r²SCAN+rVV10 gives the reaction O-H* + SnMe4 → O-SnMe3* + CH4 (first ligand exchange) on α-Al2O3(0001) hydroxylated to 15.3 bridging OH/nm² (1.37 nm² surface cell) a length of the new Sn-O bond in the product of 1.99 Å.